At the rev-vdW-DF2 level, Al2B2N3As in Pmm2 (at 4 GPa) (remark: doubtful) shows a directional harmonic mean hole mass ⟨1/mh*⟩⁻¹ of 1.086 m0.

According to PBE+D3(BJ), CsMgBr3 in P63/mmc has a directional harmonic mean hole mass ⟨1/mh*⟩⁻¹ of 1.330 m0.

According to PBE, K6TaNbO16 in C2, no. 5 (remark: doubtful) has a directional harmonic mean hole mass ⟨1/mh*⟩⁻¹ of 4.275 m0.

According to rev-vdW-DF2, WMoTe4 in P-6m2, no. 187 (remark: doubtful) has a directional harmonic mean hole mass ⟨1/mh*⟩⁻¹ of 0.548 m0.

At the r2SCAN level, PbSi3C4 in Cm, no. 8 (lattice fixed to that of SnSi3C4) shows a directional harmonic mean hole mass ⟨1/mh*⟩⁻¹ of 0.669 m0.

According to LDA, CdSc4Te7 in P-3m1, no. 164 (remark: doubtful: the gap is so narrow that the bands may be inverted) has a directional harmonic mean hole mass ⟨1/mh*⟩⁻¹ of 0.258 m0.

At the mBJ level, Na3SbSeS3 in R3m, no. 160 (-2.25% (0001) biaxial strain) shows a directional harmonic mean hole mass ⟨1/mh*⟩⁻¹ of 1.145 m0.

At the PBE+D3(BJ) level, Al2AsPO8 in P222, no. 16 (-2.4% (100) biaxial strain) shows a directional harmonic mean hole mass ⟨1/mh*⟩⁻¹ of 4.517 m0, a strain energy per atom of 6.885 meV atom⁻¹ and an average in-plane stress (σxx + σyy)/2 (tensile > 0) of -2.890 GPa.

At the r2SCAN level, CdSnSi2O7 in C2 shows a directional harmonic mean hole mass ⟨1/mh*⟩⁻¹ of 1.752 m0.

According to r2SCAN, In3AlP4 in P-43m (+2.4% biaxial strain in the (001) plane, other dimensions held) has a directional harmonic mean hole mass ⟨1/mh*⟩⁻¹ of 0.227 m0, a strain energy per atom of 13.58 meV atom⁻¹ and an average in-plane stress (σxx + σyy)/2 (tensile > 0) of 3.542 GPa.

According to LDA, InAlO3 in R3c, no. 161 (+1.5% [1-100] uniaxial strain, lateral dimensions fixed) (remark: doubtful) has a directional harmonic mean hole mass ⟨1/mh*⟩⁻¹ of 3.102 m0.

According to PBEsol, a two-dimensional (2D) nanosheet of HAlO2 (in-plane uniaxial ε = +1.2%, ⊥ shortest lattice translation) has a directional harmonic mean hole mass ⟨1/mh*⟩⁻¹ of 0.746 m0, a strain energy per atom of 0.847 meV atom⁻¹ and a uniaxial membrane stress (negative in compression) of 1.852 N/m.

According to LDA, W4S3Se5 in Cm, no. 8 (-0.75% (100) biaxial strain) has a directional harmonic mean hole mass ⟨1/mh*⟩⁻¹ of 0.778 m0.

At the PW91 level, HgZn3S4 in P3m1, no. 156 (+1.5% (0001) biaxial strain, out-of-plane dimension fixed) shows a directional harmonic mean hole mass ⟨1/mh*⟩⁻¹ of 0.379 m0.

According to PBE, GeSi2N4 in Pm, no. 6 (-2.4% (100) biaxial strain) (remark: doubtful) has a directional harmonic mean hole mass ⟨1/mh*⟩⁻¹ of 5.428 m0 and a strain energy per atom of 17.78 meV atom⁻¹.

At the revTPSS level, ScZnAlO4 in R3m, no. 160 (remark: doubtful) shows a directional harmonic mean hole mass ⟨1/mh*⟩⁻¹ of 1.686 m0.

At the LDA level, cubic LaAlO3 in Pm-3m, no. 221 (+1.6% (001) biaxial strain) (remark: doubtful) shows a directional harmonic mean hole mass ⟨1/mh*⟩⁻¹ of 0.893 m0.

According to PBEsol, CdZn5S3Se3 in Cm, no. 8 (-1.5% (001) biaxial strain, out-of-plane dimension fixed) has a directional harmonic mean hole mass ⟨1/mh*⟩⁻¹ of 0.331 m0, a strain energy per atom of 5.339 meV atom⁻¹ and an average in-plane stress (σxx + σyy)/2 (tensile > 0) of -2.463 GPa.

According to LDA, KLaTi2O6 in Amm2, no. 38 (remark: doubtful) has a directional harmonic mean hole mass ⟨1/mh*⟩⁻¹ of 1.109 m0, a modulus of rigidity (Hill average) of 116.6 GPa, a Young's modulus E in the Hill approximation of 294.6 GPa, an isotropic Poisson ratio (VRH) of 0.263 and a speed of sound (longitudinal, polycrystalline) of 8.239 km/s.

At the PBE level, Ge3Si3N8 in Imm2, no. 44 shows a directional harmonic mean hole mass ⟨1/mh*⟩⁻¹ of 0.769 m0.

At the r2SCAN level, KRbH2 in P4/mmm, no. 123 shows a directional harmonic mean hole mass ⟨1/mh*⟩⁻¹ of 0.531 m0, a modulus of rigidity (Hill average) of 11.46 GPa, a Young's modulus E in the Hill approximation of 27.84 GPa, a c11 of 54.85 GPa and a c12 of -3.23 GPa.

At the PBEsol level, Cs6OCl4 in R-3c, no. 167 (+2% strain applied along the [0001] axis) (remark: doubtful) shows a directional harmonic mean hole mass ⟨1/mh*⟩⁻¹ of 5.374 m0.

At the r2SCAN level, LuScSi2O7 in C2, no. 5 (+2.4% (100) biaxial strain) shows a directional harmonic mean hole mass ⟨1/mh*⟩⁻¹ of 3.120 m0, a strain energy per atom of 9.995 meV atom⁻¹ and an average in-plane stress (σxx + σyy)/2 (tensile > 0) of 5.579 GPa.

At the SCAN level, SnSiO4 in Cmmm (-1% biaxial strain in the (001) plane) shows a directional harmonic mean hole mass ⟨1/mh*⟩⁻¹ of 1.379 m0.

According to PBEsol, BaSrTi2O6 in Pm, no. 6 (-1.2% (001) biaxial strain) has a directional harmonic mean hole mass ⟨1/mh*⟩⁻¹ of 1.318 m0.

At the PBEsol level, Al2InGaO6 in P-6m2, no. 187 (remark: doubtful) shows a directional harmonic mean hole mass ⟨1/mh*⟩⁻¹ of 1.624 m0.

According to PBEsol, 4H-SiC in P63mc, no. 186 (-2.4% (0001) biaxial strain, out-of-plane dimension fixed) has a directional harmonic mean hole mass ⟨1/mh*⟩⁻¹ of 0.746 m0, a strain energy per atom of 24.11 meV atom⁻¹ and an average in-plane stress (σxx + σyy)/2 (tensile > 0) of -16.27 GPa. When unstrained SiC (4H, P63mc) is measured, the hole mass is 1 m_e (density-of-states).

At the r2SCAN level, LuScTa2O8 in Cm (-3% uniaxial strain along [100], other dimensions held) (remark: doubtful) shows a directional harmonic mean hole mass ⟨1/mh*⟩⁻¹ of 5.478 m0 and a strain energy per atom of 11.63 meV atom⁻¹.

According to LDA, Ba3W2O9 in R-3c, no. 167 (+2.25% shear deformation between [1-100] and [0001]) has a directional harmonic mean hole mass ⟨1/mh*⟩⁻¹ of 3.362 m0, a strain energy per atom of 0.470 meV atom⁻¹ and a shear stress τ of 0.482 GPa.

At the PBE level, Li4GeSiTe6 in Cm, no. 8 shows a directional harmonic mean hole mass ⟨1/mh*⟩⁻¹ of 0.405 m0.

According to r2SCAN, Sc3AlN4 in P21/m has a directional harmonic mean hole mass ⟨1/mh*⟩⁻¹ of 0.418 m0.

At the PBE level, anduoite (RuAs2) shows a directional harmonic mean hole mass ⟨1/mh*⟩⁻¹ of 0.287 m0.